First-principles data

harmonic transition-state theory on rev-vdW-DF2 run on the reaction HfCpCl2* → HfCpCl* + Cl* on Hf/N-terminated HfN(100) (remark: this method missed its lab check on barriers) finished: log10 of the forward rate constant in s⁻¹ (200 °C) = 7.2, log10 of the forward rate constant in s⁻¹ (300 °C) = 8.1, log10 of the forward rate constant in s⁻¹ (400 °C) = 8.7, log10 of the backward rate constant in s⁻¹ (300 °C, per site at unit coverages) = 8.3
HSE run on monoclinic ZrO2 in P21/c, Si on Zr's site next to a vacancy of O, charge -1, spin 1/2, on the O site with 3 Zr at a mean 2.09 Å, about C1 symmetry, nucleus: O with 1 Si at 1.72 Å and 2 Zr at 2.11 to 2.15 Å, 1.72 Å from the atom with the most spin finished: principal ¹⁷O hyperfine value (smallest in size) = -4.56 MHz, principal ¹⁷O hyperfine value (middle in size) = -6.29 MHz, principal ¹⁷O hyperfine value (largest in size) = -11.5 MHz, core-polarization part of the isotropic ¹⁷O hyperfine coupling = 0.50 MHz
HSE06-D3(BJ)//r2SCAN+rVV10 run on (101)-oriented alpha-cristobalite SiO2 with a silanol number of 4.9 OH/nm2 (all single silanols), reaction O-H* + La(iPrCp)3 → O-La(iPrCp)2* + iPrCpH (first ligand exchange), in-plane supercell area of 1.63 nm² (remark: not checked against measurements) finished: adsorption energy before reaction (negative if bound) = -1.84 eV, reaction energy (from the separated reactants to the separated products) = -0.56 eV, reaction energy (from the separated reactants to the separated products, at the best site found) = -1.20 eV, reaction energy (from the separated reactants to the adsorbed products, before desorption) = -1.70 eV, desorption energy of the gaseous product = 1.14 eV
RPBE//rev-vdW-DF2 run on SiH2Cl2 adsorbed on the Si-terminated Mo3Si(110) surface pre-covered by 8.9 Cl nm⁻², in-plane cell area 1.35 nm² (remark: a rough estimate, and no saddle; the path's top lies elsewhere) finished: energy to press the molecule through the layer, relative to the gas = 3.40 eV
r²SCAN run on a-InGaZnO (In:Ga:Zn = 1:3:2), Ga atom (bonded to 5 O; 3.63 Å from the defect) at interstitial H (charge -1; as a hydroxyl; nearest metals Ga at 2.3 Å, Zn at 2.5 Å, Zn at 3.0 Å, In at 3.2 Å and Zn at 3.4 Å) (remark: not checked against measurements; a learned potential made the glass; metals trap two of the electrons, and in HSE06 such forms are almost never as stable as charge +1; without the cell's charged background, about 0.2 eV higher per unit of positive charge; with the core hole its sign may differ) finished: initial-state Ga 1s binding-energy shift (relative to its element's mean in the defect-free film) = 0.01 eV, initial-state Ga 1s binding-energy shift (relative to the same atom without the defect) = -0.10 eV
r²SCAN run on hexagonal La2O3, Sb substituting for La (Sb_La), total magnetic moment 1 μB for q = -1 and 0 μB for q = -2, metastable configuration at q = -1 (remark: one charge is never the lowest (negative U); such energies were too low in their lab check) finished: vertical emission energy if radiative (electron capture at charge -1) = 0.19 eV, vertical photoionization energy (electron release from charge -2) = 2.57 eV
r2SCAN+rVV10 run on shorted ZrO2 FeCAP (Pca21 phase, (001) orientation) with RhAl(110) on both sides, 8 cation planes thick, CsCl-type RhAl strained to fit the film, abrupt single-domain model, polarization counted from cubic fluorite, polarized from bottom to top, with one O moved from the film's outermost layer into the electrode at the top interface, one per 80 Å², neutral cell, planes counted from the interface that the polarization points away from (remark: not checked against measurements; an electrode reconstructed; the defect may be spread over several sites) finished: density of states at the Fermi level in cation plane 1 = 0.047 per eV per cation, density of states at the Fermi level in cation plane 2 = 0.0018 per eV per cation, density of states at the Fermi level in cation plane 3 = 0.00014 per eV per cation, density of states at the Fermi level in cation plane 4 = 1.3e-05 per eV per cation, density of states at the Fermi level in cation plane 5 = 3.1e-05 per eV per cation, density of states at the Fermi level in cation plane 6 = 0.00047 per eV per cation
r²SCAN run on C1 Nb1 in Fm-3m, vacancy-assisted Bi migration, C-site substitutional–vacancy pair, vacancy also on the C site (remark: this method missed its lab check) finished: activation energy of diffusion at a fixed vacancy concentration = 3.37 eV
transition-state theory on RPBE//r2SCAN+rVV10 run on otherwise unpassivated Ge(001)-(2×1), reaction CH3* + H* → CH4(g) (recombinative desorption) at the two atoms of one dimer (Ge-CH3 and Sn-H), A = 2.56 nm² per surface cell (remark: r2SCAN+rVV10 missed its lab check on barriers; the surface rearranged as it relaxed) finished: log10 of the rate constant of crossing the barrier in s⁻¹ (300 °C) = -0.3, log10 of the rate constant of crossing the barrier in s⁻¹ (400 °C) = 1.7, log10 of the rate constant of crossing the barrier in s⁻¹ (500 °C) = 3.3
r2SCAN on HSE06 geometries run on Mg1 O1 in Fm-3m, Sc substituting for Mg next to F substituting for O (Sc_Mg–F_O), charge 0, spin 1, about Cs symmetry, nucleus: F with 3 Mg at 1.95 to 1.98 Å and 1 Sc at 2.34 Å, part of the defect, 2.34 Å from the atom with the most spin (remark: the ground state is unsure) finished: net spin on the atom (in its Voronoi cell) = 0.162 electrons
optB88-vdW//rev-vdW-DF2 run on Ti(N(CH3)2)2Cl2 adsorbed on Si-terminated C54-TiSi2(111) precovered with 8.8 Cl per nm², in-plane cell area 1.36 nm² (remark: the same calculation in rev-vdW-DF2 missed its lab check on clean surfaces; the surface itself rearranges; the layer rearranges into a lower form than its reference; the search may have missed a lower arrangement of the layer; may include a further rebuilding of the surface; it binds differently on the clean surface) finished: change in adsorption energy from the clean surface (positive if weaker) = 1.05 eV
HSE06 ΔSCF on r2SCAN+rVV10 geometries run on fluorinated bixbyite Y2O3(111) surface (3.1 bridging F/nm²), surface F atom (bonded to 3 Y; 0.3 Å above the adsorbate-free surface's top heavy atom) beside reacted SiMe3Cl (split into C3H9Si (on O) and Cl (on Y)), surface coverage 0.52 nm⁻² (remark: its lab check passed, but had no case like this; other products may be lower) finished: core-level F 1s binding energy (from the vacuum level of the adsorbate-free surface, calibrated to one measured line) = 688.16 eV
rev-vdW-DF2 run on adsorbate-free Pt(111) surface, ordered monolayer of the carboxylic acid C13H23F3O2 (R-COOH → RCOO* + ½ H2, R = 12,12,12-trifluorododecyl), areal density 4.28 nm⁻², 2-molecule supercell finished: number of gauche bonds in the tails = 0 per cell, mean number of bonds to the surface = 2 per molecule, mean bond length from the molecule's O to the surface's Pt = 2.12 Å
DD-RSH-CAM run on Al1 As4 In3 in P-43m, Pd interstitial (Pd_i), ordered alloy finished: distance from the Pd atom to its nearest neighbour, As (charge +1) = 2.46 Å, distance from the Pd atom to its nearest neighbour, Al (charge 0) = 2.49 Å
r2SCAN+rVV10 run on bilayer of BiTeCl (Cl-Bi-Te from the bottom) on BiTeCl (Te-Bi-Cl from the bottom) with its upper layer shifted 5/12 of the cell's long diagonal from AbC CbA stacking, sites lettered from the bottom, anions in capitals, AbC AcB is at 1/3 (remark: not checked against measurements) finished: energy relative to AbC AcB stacking = 15.49 meV per unit cell, interlayer spacing between the facing atomic planes = 2.796 Å, electrostatic potential step (vacuum above minus below) = -36.2 mV
rev-vdW-DF2 run on SiH3SiH2 adsorbed on Si-terminated tetragonal MoSi2(112) precovered with 3.6 (Cp) per nm², in-plane cell area 1.65 nm² (remark: the search may have missed a lower arrangement of the layer) finished: net Bader charge on the adsorbate = -0.02 e, work function change on adsorption = 0.08 eV, highest harmonic wavenumber of the adsorbate = 2238 cm-1